Simulation summary

r2SCAN+U predicts that CoWO3F2 (Cmcm) has a maximum spin moment within an atomic sphere of 2.59 μB and an energy of the lowest competing magnetic order relative to the lowest altermagnetic order of -2.3 meV per magnetic atom.
r2SCAN shifted to the HSE06 gap+SOC predicts that BaCaPb (Pnma, no. 62) has a long-wavelength refractive index of 4.06, an ε_inf of 16.4, a n at 589 nm of 3.63, a Δn(λ → ∞) of 0.246, a birefringence value (Δn) at λ = 589 nm of 0.615 and an optical absorption edge at 1 μm⁻¹ (direct transitions only) of 0.48 eV.